Simulation summary

a parallel bilayer of CdI2-type ZnCl2 in AbC AbC stacking, sites lettered from the bottom, anions in capitals | HSE06 on r2SCAN+rVV10 geometries (remark: not checked against measurements) | valence-band maximum (VBM) aligned to the vacuum above the slab (at a fraction 0.22 of the Γ→M line): -8.750 eV | fraction of the VBM probability density in layer 1 from the bottom: 50 % | fraction of the VBM probability density in layer 2 from the bottom: 50 % | conduction band minimum at Γ relative to the top vacuum level: -2.720 eV | layer-projected weight of the conduction band minimum (CBM) on layer 1 from the bottom: 50 % | layer-projected weight of the conduction band minimum (CBM) on layer 2 from the bottom: 50 %
a regular Ge-Ge bond with added H near the interface of nitrided GeO2 on Ge(001), 1.1 Å into the Ge from interface 2 | HISS (remark: one site in one model; the passivant doesn't stay bonded at the defect; the defect moves or rebonds away from this site; not checked against measurements) | detachment energy of hydrogen as a free atom, with the charge state staying at 0: 1.93 eV